Y2La2ON3 (Pm)
functional: SevenNet-l3i5 (machine-learned potential)
lowest zone-center optical phonon frequency (negative if imaginary): 77.69 cm⁻¹

orthorhombic HfTa2W3 (Cmm2), on the lattice of TiTa2W3
functional: HSE06
calculated Eg: 0.0 eV

In2Te (P-3m1)
functional: LDA
average volume per atom: 28 Å³/atom

β-NiAl, +2% uniaxial strain along [110]
functional: LDA
remark: without LO-TO splitting
highest-frequency Γ mode without LO–TO splitting: 316 cm⁻¹

Ti5Ga (Cmmm), +2% uniaxial strain along [001]
functional: HISS
calculated Eg: 0.0 eV

orthorhombic SrO4Br2 (Ccce)
functional: vdW-DF-cx
remark: doubtful: it relaxed to a cell whose proportions differ from the given one's by over 8%
lowest zone-center optical phonon frequency (negative if imaginary): 64.60 cm⁻¹

tetragonal NaMgP (P4/nmm)
functional: PET-OMat-S (machine-learned potential)
κl,avg (300 K): 2.062 W m⁻¹ K⁻¹
lattice thermal conductivity perpendicular to the c axis at 300 K: 2.426 W m⁻¹ K⁻¹
lattice contribution to the c-axis thermal conductivity at 300 K: 1.334 W m⁻¹ K⁻¹
isotopically pure lattice thermal conductivity κ_pure at 300 K, averaged over x, y and z: 2.084 W m⁻¹ K⁻¹

TlCd2BO3BrCl (R3)
functional: LDA
calculated minimum direct band gap: 3.336 eV

CaSnS2 (P4/mmm)
functional: r²SCAN+rVV10
average volume per atom: 24 Å³/atom

A15 Ta3Au, -0.5% biaxial strain in the (001) plane
functional: r2SCAN
crystallographic density Dx: 17.50 g/cm³
average distance from each atom to its closest neighbor: 2.672 angstrom
distance from gold to the closest atom in its first coordination shell: 2.899 angstrom
first-shell Au bond distance (max.): 2.915 angstrom
strain perpendicular to the (001) plane: 0.288 %

rhombohedral YCrF6 (R-3)
functional: r²SCAN50
calculated Eg: 11.8 eV

tetragonal Ba2SrCaTe4 (I4/mmm)
functional: LDA
polycrystalline longitudinal sound velocity: 3.649 km/s
transverse sound velocity vt of the polycrystalline aggregate: 2.066 km/s
Debye temperature from elastic wave velocities: 205.0 K

trigonal Ti3C2N (P-3m1)
functional: mBEEF
density of electronic states g(E) within roughly 0.2 eV on either side of the Fermi level: 0.216 states/eV per atom

monoclinic Al4N3P (Pm), +3% biaxial strain in the (001) plane, other dimensions held
functional: HISS
calculated minimum direct band gap: 2.058 eV
ΔE vs. the undeformed cell: 26.04 meV atom⁻¹
average of the two in-plane principal stresses (tension taken as positive): 10.69 GPa

tetragonal BaCa2Y (P4/mmm)
functional: HSE06
calculated Eg: 0.0 eV

tetragonal Cs2MgH4 (I4/mmm)
functional: HSE06
formation enthalpy: -0.3 eV per atom

tetragonal AgInBr4 (I-4), at 3 GPa
functional: PBEsol
remark: without LO-TO splitting
highest-frequency Γ mode without LO–TO splitting: 230 cm⁻¹

orthorhombic Cu3Zn2Al (Cmmm)
functional: r2SCAN
average volume per atom: 13 Å³/atom

orthorhombic Ta4WMoCu2 (Amm2)
functional: PET-OMAD-S (machine-learned potential)
lowest zone-center optical phonon frequency (negative if imaginary): 99.37 cm⁻¹

tetragonal AgCu2AsSe4 (I-42m)
functional: HISS
remark: doubtful
calculated Eg: 1.2 eV

Zr2AgSi (P4/mmm)
functional: PBEsol
remark: without LO-TO splitting
highest-frequency Γ mode without LO–TO splitting: 348 cm⁻¹

tetragonal TiCuAl5 (P4/mmm)
functional: r2SCAN
density of electronic states g(E) within roughly 0.2 eV on either side of the Fermi level: 0.553 states/eV per atom

tetragonal SrCu2Te2 (I4/mmm)
functional: HSE06
calculated minimum direct band gap: 1.225 eV

orthorhombic Ta3Nb3Pt2 (Pmm2)
functional: r2SCAN
remark: doubtful
electron-phonon resistivity at 300 K: 240 μΩ-cm

tetragonal Na2LiPSe4 (I-4)
functional: LDA
remark: without LO-TO splitting
highest-frequency Γ mode without LO–TO splitting: 414 cm⁻¹

TiAl3-type VPt3
functional: PBEsol
lowest zone-center optical phonon frequency (negative if imaginary): 116.3 cm⁻¹

trigonal SnSi6C (P3m1), at 5 GPa
functional: mBEEF
density of electronic states g(E) within roughly 0.2 eV on either side of the Fermi level: 0.137 states/eV per atom

rhombohedral CuCNSe (R3m), on the lattice of CuCNS
functional: GW (G₀W₀@HSE06)
calculated minimum direct band gap: 3.432 eV

triclinic Tl2In2BrCl5 (P1)
functional: PBEsol
polycrystalline longitudinal sound velocity: 2.247 km/s
transverse sound velocity vt of the polycrystalline aggregate: 0.973 km/s
Debye temperature from elastic wave velocities: 103.4 K

MgMnPd4Au2N2 (I4/mmm)
functional: r2SCAN
remark: not the ground state
crystallographic density Dx: 11.04 g/cm³
average distance from each atom to its closest neighbor: 2.193 angstrom
unit-cell parameter a: 5.914 angstrom
cell length c: 7.974 angstrom
⟨dNN⟩ (Pd site, 2-fold coordination): 2.093 angstrom

monoclinic NaK2I3 (C2/m)
functional: HSE06
calculated Eg: 4.9 eV

monoclinic ZnPbAsSb (Cc)
functional: r²SCAN+rVV10
density of electronic states g(E) within roughly 0.4 eV on either side of the Fermi level: 0.111 states/eV per atom